First-principles data

formula, symmetry, theory, result
Ba2Sb3AsBi2, P1, r²SCAN, Sb–neighbour distance averaged over the 2 closest atoms 2.849 angstrom
Sr2SbAs5, Cm, r²SCAN, Sb–neighbour distance averaged over the 2 closest atoms 2.603 angstrom; As–neighbour distance averaged over the 2 closest atoms 2.474 angstrom